DFT results

Formula & Space group & System & Theory & Average volume per atom [Å³/atom] \\
\hline
ordered W$_{0.75}$Mo$_{0.25}$O$_{3}$ & I4mm, No. 107 & uniaxial strain ε = +2.4% along [100] & DFT-HSE06 & 14.1 \\